Computed values

## a-SiO2 with 4.1 surface OH sites per nm², band of the Si-O stretch of OH bonded to Si (mixed with the Si-O stretch of O bonded to Hf and Si; one mode per cell) at the reacting site before the step O-H* + (O)2HfCl2* → (O)3HfCl* + HCl (earlier: HfCl4 binds at O-H and loses Cl as HCl, then the grafted group loses Cl as HCl to another O-H), 1.5 nm² cell
r²SCAN+rVV10 results
remark: such values missed their lab check in r2SCAN+rVV10; one small patch, and a learned potential made the glass
harmonic wavenumber: 1004 cm-1
harmonic frequency ω of the deuterated analog (D for H): 985 cm-1